First-principles data

According to RPBE on r2SCAN geometries, La impurity in nickel disilicide (Fm3̄m, cubic) (chemical-potential range limited by precipitation of the pure elements or by vacancies forming spontaneously, without other compounds as competing phases) (remark: the same calculation in r2SCAN missed its lab check; this route is in doubt) has an activation energy for Si-vacancy-mediated diffusion at equilibrium under Ni-rich conditions, referenced to the most stable site of -0.82 eV and a Si-rich equilibrium activation enthalpy of diffusion via V_Si, with its most stable site as the zero of energy of -0.35 eV.

At the r2SCAN meta-GGA level, dissolved Cd in TiSi (Pnma) (rich limits set by the pure elements or spontaneous vacancies, ignoring other compounds) (remark: this method missed its lab check; this route is in doubt) shows an activation energy for Si-vacancy-mediated diffusion at equilibrium under Ti-rich conditions, referenced to the most stable site of 4.25 eV and a Si-rich equilibrium activation enthalpy of diffusion via V_Si, with its most stable site as the zero of energy of 6.17 eV.

According to RPBE on r2SCAN geometries, Ag impurity in niobium disilicide (P6₂22, hexagonal) (chemical-potential range limited by precipitation of the pure elements or by vacancies forming spontaneously, without other compounds as competing phases) (remark: the same calculation in r2SCAN missed its lab check) has an activation energy for Si-vacancy-mediated diffusion at equilibrium under Nb-rich conditions, referenced to the most stable site of 2.17 eV and a Si-rich equilibrium activation enthalpy of diffusion via V_Si, with its most stable site as the zero of energy of 2.97 eV.

At the PBEsol on r2SCAN geometries level, K impurity in rhodium silicide (Pnma, orthorhombic) (chemical-potential range limited by precipitation of the pure elements or by vacancies forming spontaneously, without other compounds as competing phases) (remark: the same calculation in r2SCAN missed its lab check; this route is in doubt) shows an activation energy for Si-vacancy-mediated diffusion at equilibrium under Rh-rich conditions, referenced to the most stable site of 2.24 eV and a Si-rich equilibrium activation enthalpy of diffusion via V_Si, with its most stable site as the zero of energy of 5.49 eV.

At the RPBE on r2SCAN geometries level, dissolved Ni in RuSi (Pm-3m) (rich limits set by the pure elements or spontaneous vacancies, ignoring other compounds) (remark: the same calculation in r2SCAN missed its lab check; may not be converged with the cell's size; this route is in doubt) shows an activation energy for Si-vacancy-mediated diffusion at equilibrium under Ru-rich conditions, referenced to the most stable site of 2.75 eV and a Si-rich equilibrium activation enthalpy of diffusion via V_Si, with its most stable site as the zero of energy of 3.95 eV.

According to optB86b-vdW on r2SCAN geometries, In impurity in titanium disilicide (Cmcm, orthorhombic) (chemical-potential range limited by precipitation of the pure elements or by vacancies forming spontaneously, without other compounds as competing phases) (remark: the same calculation in r2SCAN missed its lab check) has an activation energy for Si-vacancy-mediated diffusion at equilibrium under Ti-rich conditions, referenced to the most stable site of 0.53 eV and a Si-rich equilibrium activation enthalpy of diffusion via V_Si, with its most stable site as the zero of energy of 1.38 eV.

At the PBEsol on r2SCAN geometries level, Al impurity in zirconium disilicide (Cmcm, orthorhombic) (chemical-potential range limited by precipitation of the pure elements or by vacancies forming spontaneously, without other compounds as competing phases) (remark: the same calculation in r2SCAN missed its lab check) shows an activation energy for Si-vacancy-mediated diffusion at equilibrium under Zr-rich conditions, referenced to the most stable site of 1.29 eV and a Si-rich equilibrium activation enthalpy of diffusion via V_Si, with its most stable site as the zero of energy of 2.43 eV.